According to r2SCAN molecular dynamics, the recoil ejection of F from the surface of MgO(100) with 2 F substituted for each O at 0.7 per nm², from the bare surface (outermost F atom with 2 F-Mg bonds to the surface, 7.186 eV recoil along the outward surface normal, 1.41 nm² cell, 0 K, single trajectory) has a peak magnitude of the restoring force acting on the F recoil of 2.18 eV/Å, a height gained by the fluorine atom at the force maximum of 0.90 Å, an emission angle with respect to the normal at the moment the fluorine escapes the surface of 1 °, a lateral KE of the ejected F as it comes clear of 0.00 eV, an instantaneous kinetic energy of the substrate atoms as the F breaks clear of 0.48 eV and a max. displacement in the slab as the F gets clear of 0.35 Å.
According to r2SCAN+rVV10//rev-vdW-DF2, O2 on the Rh(211) surface at a hexafluoroacetylacetonate precoverage of 1.7 nm⁻² (1.78 nm² cell, hfac: hexafluoroacetylacetonate) (remark: the same calculation in rev-vdW-DF2 missed its lab check on clean surfaces; the layer has a lower arrangement that the search missed; the search may have missed a lower arrangement of the layer; the slab's lower magnetic state isn't used) has an adsorbate binding energy (negative = attractive) of -1.94 eV.
At the HSE level, Au incorporated on the Al sublattice in α-aluminium oxide (charge +1, spin 1/2, about C1 symmetry, nucleus: Al with 6 O at 1.82 to 2.02 Å, 2.86 Å from the atom with the most spin) (remark: the isotropic part lacks core polarization) shows an a_iso(²⁷Al) of -6.52 MHz and a ²⁷Al dipolar hyperfine coupling b (A∥ = a_iso + 2b) of 0.46 MHz.
At the r²SCAN level, H interstitial in 4:1:1 (In:Sn:Zn) amorphous In-Sn-Zn oxide (charge -1, hydroxyl O bonded to Zn at 2.11 Å and In at 2.18 and 2.43 Å, next O at 2.13 Å from H) (remark: a learned potential made the glass; this method's wavenumbers just missed their lab check) shows an O-H stretching vibration wavenumber without anharmonic correction of 3623 1/cm, an O-H bond length of 0.970 Å and a net charge on H by Bader partitioning of 0.53 e.
At the HISS level, N on O's site next to a vacancy of O in bixbyite In2O3 (Ia-3) (net spin 0 μB at charge +3 and 1 μB at charge +2, in a metastable form at charge +2) (remark: one charge is never the lowest (negative U); the pair isn't bound at some charges; from an extrapolated curve; such values missed their lab check) shows a relaxation energy in charge state +2, from the equilibrium geometry of charge state +3 of 0.64 eV and a SHR in charge state +2, from the geometry of charge state +3 of 25.
According to r2SCAN+rVV10, the reaction NH2* + H2O2 → OOH* + NH3 (surface group's replacement) on AlN(10-10) with NH2 and H coadsorbed on all surface Al and N sites, respectively (one per site) (lateral cell size 0.93 nm²) (remark: not checked against measurements) has a pre-reaction adsorption energy (negative = energetically favorable) of -0.86 eV and an energy of reaction ΔEr at the most favourable site studied (reactants and products both separated) of -0.99 eV.
At the LAK on r2SCAN geometries level, a Zn atom (bonded to 4 O; 3.50 Å from the defect) at an O vacancy holding one H (charge +1; as H on metal; the missing O was bonded to 2 In and 1 Zn; nearest metals Zn at 1.8 Å, In at 2.0 Å, In at 2.3 Å, In at 3.2 Å and Zn at 3.5 Å) in amorphous In-Zn oxide (In:Zn = 1:2) (remark: such values missed their lab check; a learned potential made the glass) shows a C_Q(⁶⁷Zn) of -23.5 MHz.
According to r²SCAN, an O atom (bonded to 3 In; 2.97 Å from the defect) at an O vacancy holding one H (charge +1; as H on metal; the missing O was bonded to 3 In; nearest metals In at 2.2 Å, In at 2.5 Å, In at 2.6 Å, In at 2.8 Å and Ga at 3.0 Å) in amorphous oxide of In and Ga in the atomic ratio 3:1 (remark: such values missed their lab check; a learned potential made the glass) has an electric quadrupole coupling constant C_Q of the O-17 nucleus of 4.98 MHz and a ηQ of 0.33.
According to DD-r2SCAN, Cd incorporated on the Zr sublattice in monoclinic zirconium oxide (P21/c, no. 14) (net magnetization 1 μB (q = +1), 0 μB (q = 0)) (remark: the same atoms are lower as another defect; such values missed their lab check) has a PL band width W(0 K) for electron capture by the +1 state of 0.58 eV.
According to r²SCAN, a Zn atom (bonded to 4 O; to 3 O without the defect; 2.37 Å from the defect) at an O vacancy (charge +2; the missing O was bonded to 4 Zn; nearest metals Zn at 2.1 Å, Zn at 2.4 Å, Zn at 2.6 Å, Zn at 3.0 Å and Ga at 3.2 Å) in amorphous Ga-Zn oxide (Ga:Zn = 1:5) (remark: such values missed their lab check; a learned potential made the glass; includes a lasting rearrangement of the glass) has a C_Q(⁶⁷Zn) of 22.9 MHz and a ηQ of 0.67.
At the HSE level, an As dangling bond (backed by two Ga and one As) with added NH2 near the interface of Al2O3 on As-terminated GaAs(001) (in GaAs, 1.2 Å from the lower As-terminated GaAs(001)/Al2O3 interface (no. 2)) (remark: one site in one model; one charge is only metastable; a lower structure may be missing; the passivant also bonds to other atoms; this method missed its lab check) shows a 0/-1 trap level above the GaAs valence band edge of 1.29 eV and a -1/-2 trap level above the GaAs valence band edge of 1.33 eV.
At the PBEsol on HSE06 geometries level, the complex formed by an O monovacancy and Mg incorporated on the Ti sublattice in rutile titania (P42/mnm, no. 136) (charge -1, spin 1/2, about C1 symmetry, nucleus: Ti with 6 O at 1.97 to 2.05 Å, with the most spin) (remark: hardly checked against measurements for such a metal; much of the isotropic part may be the PAW potential's error; the orbital term is left out, and may be large) shows an A_iso(⁴⁷Ti) of 10.8 MHz.
At the r²SCAN level, a freestanding (110) thin film (t = 0.62 nm) of cobalt monosilicide (P213, no. 198) (Si-terminated 12-layer film, both faces cut 0.58 Å above the next Co/Si layer, one-sided ordered F adsorption of 3.7 atoms/nm² on the top) (remark: not checked against measurements; magnetic here, unlike the bulk, perhaps spuriously) shows an adsorption energy per F atom relative to ½ F2 (negative = bound, no ZPE) of -3.92 eV.
According to r²SCAN, Bi incorporated on the Al sublattice in Al7BN8 (Cm, no. 8) (ordered-alloy cell, site 4b, N coordination number 4, mean interatomic distance to these N atoms 1.88 Å) has a Q_Bader(Bi), q = +2 of 1.93 e, a Q_Bader(Bi), q = +1 of 1.68 e, a Q_Bader(Bi), q = 0 of 1.49 e, a Q_Bader(Bi), q = -1 of 1.01 e and a Q_Bader(Bi), q = -2 of 0.68 e.
According to r²SCAN, the complex formed by O incorporated on the As sublattice and O incorporated on the As sublattice in zincblende aluminum arsenide (charge +2, C2v symmetry, local vibrational mode: the 6th highest of 10 found about its light atoms, in a phonon gap) (remark: its lab check passed, but had no case like this; further local modes may be missing) has a harmonic isotopic frequency shift on replacing ¹⁶O with ¹⁸O at both O sites of the defect of -7.1 1/cm.
According to HSE, gallium vacancy near the heterointerface of pseudomorphic Al0.5Ga0.5N grown on GaN(0001) (4.1 Å from interface 1 toward the Al0.5Ga0.5N interior, Ga-face ((0001)) GaN abutting Al0.5Ga0.5N, 4 N neighbour shell) (remark: one site in one model; the defect moves or rebonds away from this site; not converged with the cell's size; this method missed its lab check) has a +4/+3 trap level above the GaN valence band edge of 0.05 eV, a depth of the (+4/+3) level below the GaN conduction band minimum of 3.16 eV, a +4/+3 trap level above the Al0.5Ga0.5N valence band edge of 0.32 eV and a depth of the (+4/+3) level below the Al0.5Ga0.5N conduction band minimum of 3.83 eV.
At the HSE level, the complex formed by a native N interstitial and S incorporated on the N sublattice in wurtzite gallium(III) nitride (P63mc, no. 186) (ground-state structure at each charge state q) (remark: the pair may not be bound; not checked against measurements) shows a donor level (0/+) above Ev of 1.08 eV, a pressure coefficient of the (+1/0) transition level relative to the valence band maximum of -2 meV/GPa and a d(EC − ET)/dp, +1/0 level of 40 meV/GPa.
At the RPBE//rev-vdW-DF2 level, the surface reaction CH3CH2OH(ads) → CH3CH2O(ads) + H(ads) on Cp-covered Mo(110) (2.3 Cp nm⁻²) (lateral cell area: 1.75 nm²) (remark: any barrier to entering the layer is left out) shows a transition-state energy referenced to the vapour-phase reactant of 0.65 eV.
At the harmonic transition-state theory on r2SCAN+rVV10//rev-vdW-DF2 level, the decomposition of chemisorbed or physisorbed CH3C(CH)C(CH)CH3 to surface-bound CH3C(C)C(CH)CH3 and H on Al/Ru-terminated RuAl(110) (remark: the same calculation in rev-vdW-DF2 missed its lab check on barriers; the slab's lower magnetic state isn't used) shows a log₁₀ of the forward rate constant kf (s⁻¹) at 200 °C of 12.6, a log₁₀ of the forward rate constant kf (s⁻¹) at 300 °C of 12.7, a log₁₀ of the forward rate constant kf (s⁻¹) at 400 °C of 12.8 and a log10(k_rev/s⁻¹) at 300 °C, per site at unit coverages of 7.6.
According to r²SCAN, an O atom (bonded to 4 Zn; 3.90 Å from the defect) at interstitial H (charge -1; as H on metal; nearest metals Zn at 1.6 Å, Zn at 1.9 Å, Zn at 2.1 Å, Zn at 3.0 Å and Zn at 3.1 Å) in amorphous oxide of In and Zn in the atomic ratio 1:5 (remark: such values missed their lab check; a learned potential made the glass; usually not the lowest form at this charge) has an electric quadrupole coupling constant C_Q of the O-17 nucleus of 1.47 MHz and a ηQ of 0.25.
According to HSE, Pd incorporated on the Sc sublattice in ordered Sc0.125Al0.875N (Cm, no. 8) (ordered phase of the alloy) has a shortest Pd–N separation, defect charge -1 of 2.11 Å, a palladium displacement from the lattice site in the -1 charge state of 0.08 Å, a shortest Pd–N separation, defect charge -2 of 2.14 Å, a palladium displacement from the lattice site in the -2 charge state of 0.39 Å, a shortest Pd–N separation, defect charge -3 of 2.16 Å and a palladium displacement from the lattice site in the -3 charge state of 0.50 Å.
At the HSE level, Zr incorporated on the Al sublattice in ordered Ga0.875Al0.125As (F-43m, no. 216) (chemically ordered alloy, elemental reservoirs (Δμi = 0 for all species)) (remark: a hybrid suits this metal reservoir poorly; not checked against measurements) shows a formation energy with the Fermi level at midgap of 0.96 eV, a q minimizing the formation energy E_f(q) at EF = Eg/2 above the VBM of 1 e, a charge-state +1 formation energy (EF at the VB maximum) of 0.21 eV and a charge-state 0 formation energy (EF at the VB maximum) of 1.32 eV.
At the r²SCAN level, a Ga atom (bonded to 5 O; 3.67 Å from the defect) at interstitial H (charge -1; as H on metal; nearest metals In at 1.7 Å, In at 3.0 Å, Ga at 3.1 Å, Ga at 3.3 Å and Ga at 3.6 Å) in amorphous In-Ga-Zn-O (In:Ga:Zn = 2:3:1) (remark: not checked against measurements; a learned potential made the glass; usually not the lowest form at this charge; without the cell's charged background, about 0.2 eV higher per unit of positive charge; with the core hole its sign may differ) shows an initial-state Ga 1s binding energy relative to the average for gallium in the defect-free film of 0.42 eV and an initial-state ΔBE(Ga 1s) vs. the same atom without the defect of -0.08 eV.
According to r2SCAN+rVV10, the etch step (*Ge)(*Si)(*SiCl)SiCl + Cl(g) → (*Si)(*SiCl)SiCl2 + *Ge• (Cl• breaking the Si-Ge back bond, from the Si side; Ge in place of one of the site's Si neighbours) on silicon (100)-(2×1) with a single chlorine on each dimer atom (A = 1.18 nm² per surface cell) (remark: other bonds change too; without the halogen atom's spin-orbit coupling) has a ZPE correction to the reaction energy (separated reactants → product) of 0.03 eV.
At the G0W0@ωB97X-D3(BJ)//ωB97X-D3(BJ) level, gaseous In(NH2)(NHtBu)2 (name: amidobis(tert-butylamido)indium) (remark: not checked against measurements) shows a vertical ionization energy from occupied level 8 (counted from the HOMO, degenerate levels as one) of 13.0 eV, a vertical ionization energy from occupied level 9 (counted from the HOMO, degenerate levels as one) of 13.0 eV, a vertical ionization energy from occupied level 10 (counted from the HOMO, degenerate levels as one) of 13.4 eV, a vertical ionization energy from occupied level 11 (counted from the HOMO, degenerate levels as one) of 13.8 eV, a vertical ionization energy from occupied level 12 (counted from the HOMO, degenerate levels as one) of 14.3 eV and a vertical ionization energy from occupied level 13 (counted from the HOMO, degenerate levels as one) of 15.1 eV.
At the G0W0@ωB97X-D3(BJ)//ωB97X-D3(BJ) level, gaseous EtOH (name: ethanol) shows a vertical ionization energy from occupied level 7 (counted from the HOMO, degenerate levels as one) of 17.9 eV.
According to r2SCAN+rVV10//rev-vdW-DF2, the reaction Al(N(CH3)2)Cl2* → Al(N(CH3)2)Cl* + Cl* on Al/Cu-terminated θ-CuAl2(101) (remark: the same calculation in rev-vdW-DF2 missed its lab check) has an intrinsic activation energy of the surface step, from the adsorbed reactant of 0.38 eV and a transition-state energy referenced to the vapour-phase reactant of -2.03 eV.
At the r2SCAN on HSE06 geometries level, the complex formed by Ge incorporated on the Si sublattice and Ge incorporated on the Si sublattice in β-silicon nitride (charge -1, spin 1/2, about C1 symmetry, nucleus: Si with 4 N at 1.65 to 1.74 Å, 3.02 Å from the atom with the most spin) (remark: this charge is never the stable one; the isotropic part lacks core polarization) shows an isotropic HFCC of ²⁹Si of -42.5 MHz and a silicon-29 dipolar hyperfine coupling constant (A∥ − A_iso)/2 of -4.50 MHz.
According to r²SCAN, an In atom (bonded to 6 O; to 5 O without the defect; 2.61 Å from the defect) at interstitial H (charge -1; as a hydroxyl; nearest metals Ga at 2.6 Å, In at 2.6 Å, In at 2.6 Å, Ga at 3.1 Å and In at 3.2 Å) in amorphous In-Ga oxide (In:Ga = 1:1) (remark: such values missed their lab check, which had only other elements; a learned potential made the glass; it may ionize in a larger cell; metals trap two of the electrons, and in HSE06 such forms are almost never as stable as charge +1; includes a lasting rearrangement of the glass) has a ¹¹⁵In quadrupole coupling C_Q (eQV_zz/h) of 188 MHz and a ηQ of 0.53.
At the r2SCAN ΔSCF on r2SCAN+rVV10 geometries level, a C atom (bonded to O and Ni, and to Cu of the surface; one of 3 alike) of intact adsorbed Ni(CO)4 on bare Cu(111) (coverage 1.14 per nm²) (remark: not checked against measurements) shows a C 1s CLS with the bare substrate's work function added, vs. gaseous Ni(CO)4 (C site bonded to O and Ni) of -3.16 eV, an initial-state part of the C 1s shift (relative to C bonded to O and Ni in gaseous Ni(CO)4, after adding the adsorbate-free surface's work function) of 0.45 eV and a final-state (screening) part of the C 1s shift (relative to C bonded to O and Ni in gaseous Ni(CO)4, after adding the adsorbate-free surface's work function) of -3.61 eV.
According to r2SCAN+rVV10, wurtzite Zn0.67Mg0.33O(0001) sandwiched between short-circuited Zr(0001) electrodes (8 cation planes thick, ordered alloy with zigzag chains of the rarer cation, hcp Zr strained to fit the film, single domain, at the interface that the polarization points toward) (remark: not checked against measurements; an interface reacted; the film reconstructed here) has an areal number density of film Mg to electrode Zr contacts of 14.7 per nm², a length of the shortest contact between magnesium in the film and zirconium in the electrode of 3.23 Å and a mean contact distance between the film's magnesium and the electrode's zirconium atoms of 3.42 Å.
According to HSE, the complex formed by the H interstitial and Sn at a substitutional site in diamond-cubic germanium (Fd-3m, no. 227) (at the measured lattice, charge -1, C3v symmetry, local vibrational mode: the 2nd highest of 2, a bend or wag of H across its bond to Ge, 2-fold degenerate) (remark: the cell may be too small) has an ω_harm (64-site cell, 1 k-point) of 803 1/cm.